Computed values

r2SCAN+U run on CeGaO3 [Pnma] finished: effective mass of electrons = 45.00 m_e
r²SCAN run on Mn3Pt12Si [P4/mmm] finished: partial DOS of Mn 3d states at EF per eV and Mn atom = 0.20, partial DOS of Pt 5d states at EF per eV and Pt atom = 0.76, partial DOS of Si 3p states at EF per eV and Si atom = 0.12